DFT results

Q: What does RPBE give for MgZr2Ni2 (P4/mbm) (compare: mixture)?
A: The Eg (RPBE) is 0.00 eV.

Task: estimate the RPBE result for C3Cr2N6 (R-3c) (compare: mixture).
Answer: Eg (RPBE) 1.26 eV

Task: estimate the RPBE result for α-BiF3 (compare: structure).
Answer: Eg (RPBE) 3.81 eV

Q: What does RPBE give for LiLu5O12Ti2 (P21/c) (compare: mixture)?
A: The Eg (RPBE) is 3.35 eV.

Experimentally, SiZr (B27, Pnma) has a band gap of 0 eV (metallic, no gap).
Task: estimate the RPBE result for beta-SiZr (compare: elements).
Answer: Eg (RPBE) 0.00 eV

Q: What does RPBE give for SrCuBi (P63/mmc) (compare: mixture)?
A: The Eg (RPBE) is 0.00 eV.

Q: What does RPBE give for Pd2SbTm (Fm-3m) (compare: mixture) (remark: 4f levels left out)?
A: The Eg (RPBE) is 0.00 eV.

Task: estimate the RPBE result for LuTaO4 (P21) (compare: structure).
Answer: Eg (RPBE) 3.67 eV

Task: estimate the RPBE result for BGaMgO4 (I-4) (compare: elements).
Answer: Eg (RPBE) 3.83 eV

Q: What does RPBE give for GaPd2 (I4/mmm) (compare: structure)?
A: The Eg (RPBE) is 0.00 eV.